With PBEsol, we obtain for gallium-doped ZrO2 in the polar Pca2_1 phase, Ga on 12.5% of cation sites with compensating V_O on 3.12% of O sites (Zr28Ga4O62 SQS supercell, one configuration, matched to the polar phase's (001) plane at +2% biaxial strain, own lowest-energy orientation) (remark: not checked against measurements; the best-oriented polar phase is strongly distorted) a total energy minus that of the monoclinic film of 31.8 meV per formula unit.